With HSE06, we obtain for Zr_{La} in ZrCuSiAs-type ZnLaAsO a transition level above valence band (+1/0) of 1.31 eV and a transition level below conduction band (+1/0) of 0.00 eV.
Calculations on silver diffusing interstitially in cuprous oxide (Cu2O) [Pn-3m] (cuprite, charge state +1) with r2SCAN (remark: The lowest form's or the saddle's largest moves, in the smaller cell and then in HSE06, add up to over 0.8 Å, so HSE06's value is less sure) yield a migration barrier (in all three dimensions) of 0.20 eV.